According to r²SCAN, tetragonal Mn2FeRh3 (#123) has a 400–700 nm absorption cross section per volume of a sphere in water in the small-particle limit of 12 μm²/μm³ and a 700–1350 nm absorption cross section per volume of a sphere in water in the small-particle limit of 5.1 μm²/μm³. At the HSE06 level, Tl3CmS3 (P21/m) shows a computed smallest direct band-gap energy Eg,dir of 1.88 eV and a computed SOC-corrected band gap of 1.42 eV. At the r2SCAN+rVV10 level, monoclinic Cs3BiCl6 (cesium hexachlorobismuthate(III)) (#15) shows a VB1–VB2 splitting of 0.00 eV. At the r²SCAN level, the 193Ir Mössbauer spectrum of Ir5Ga (Cmmm) shows an average isomer shift relative to Ir metal of -0.14 mm/s.